Simulation summary

Within r2SCAN ΔSCF on HSE06 geometries, an O atom (bonded to 2 Si at 1.65 to 1.68 Å with an angle of 129°; 4.0 Å from the defect's centre; 0.1 Å into the Si from the interface) at a Si vacancy (charge -2; 3.4 Å into the Si from the interface) in a stack of atomistic model 3 of SiO₂ on the (001) surface of silicon (remark: atoms' shifts narrowly missed their lab check; one small model of the interface) is found to have a ΔBE (O 1s, same atom, with defect minus without) of -1.21 eV.